CdZn₄O₅ (Cm, No. 8), point defect V(Zn) (q = 0) (site 2 of 4), 30-atom host supercell by DFT-LDA (remark: doubtful: the moment doesn't fit the electron count, so bands are partly filled on this k-mesh) → total spin moment per cell 1.79 Bohr magnetons, highest spin moment of any atom 0.353 Bohr magnetons
CoCu₃ (C2/c, No. 15) by MACE-MPA-0 (machine-learned potential) → V/N 12 Å³ per atom
PtNiSi2 (Pmn21), (100) surface, 5.2 Å film by r2SCAN meta-GGA → nearest-neighbor distance averaged over all atoms 2.285 angstrom, slab thickness between the outermost nuclei 3.368 angstrom, min. internuclear distance 2.225 angstrom
GeSi₂N₄ (Pm, No. 6), point defect C(N) (site 2 of 8), substitution level 1/16 by revPBE → total spin moment per cell 1 Bohr magnetons, highest spin moment of any atom 0.698 Bohr magnetons
BiInAsSb (R3m), (11-20) surface, 6.2 Å film by DFT (PBE) (remark: doubtful) → DOS within ~0.2 eV of EF 0.527 states/eV per atom
B20 NiSi (P213), (001) surface, 6.8 Å film by DFT (PBE) → nearest-neighbor distance averaged over all atoms 2.323 angstrom, slab thickness between the outermost nuclei 5.356 angstrom, min. internuclear distance 2.292 angstrom
Hf₃Zr₂N₅ (R-3m, No. 166) by DFT (PBE) → unit-cell parameter a 3.228 angstrom, lattice parameter c 39.62 angstrom
In3GaSe3S, sheet by r2SCAN meta-GGA (remark: doubtful) → EA 4.4 eV
KNa5Au2O2 (I4/mmm) by r2SCAN meta-GGA (remark: doubtful: it includes the strain energy of another functional's geometry) → excess enthalpy over a mechanical mixture of Pm-3m K₃AuO and Pm-3m Na₃AuO 19.14 meV atom⁻¹
In8AsP3Sb4 (P3m1) by DFT (PBEsol) → ΔEf -0.1 eV atom⁻¹
Sr2PbO4 (Pbam), neutral Pb-on-Sr antisite, 28-atom cell by DFT (PBEsol) → average outward displacement of the defect's nearest neighbors 0.025 angstrom, maximum host-atom displacement Δr_max 0.095 angstrom
Mo₄S₆TeSe (Cm, No. 8), point defect V(Mo) (q = 0) (site 4 of 4), 24-atom host supercell by r²SCAN+D3(BJ) → average outward displacement of the defect's nearest neighbors -0.023 angstrom, maximum host-atom displacement Δr_max 0.479 angstrom
InBi (F-43m), (110) surface, 7.1 Å film by DFT-LDA → surface formation energy 0.4 J m-2
AsSbSeTe2 (R3m) by PBE+D3(BJ) → unit-cell parameter a 4.068 angstrom, lattice parameter c 28.77 angstrom, ρ 6.415 g/cc, nearest-neighbor distance averaged over all atoms 2.885 angstrom, mean interlayer distance 9.591 angstrom
Ca₄SiGe₇ (R3m, No. 160) by r2SCAN meta-GGA → ΔEf -0.5 eV atom⁻¹
SnSi₅C₄Ge₂ (R3, No. 146), point defect As(Ge) (next to 3 Si and 1 Sn), substitution level 1/4 by r2SCAN meta-GGA → unit-cell parameter a 5.960 angstrom, lattice parameter c 16.79 angstrom, mean distance between the dopant and its 4 nearest neighbours 2.349 angstrom, per-atom volume change ΔV/V0 0.001 %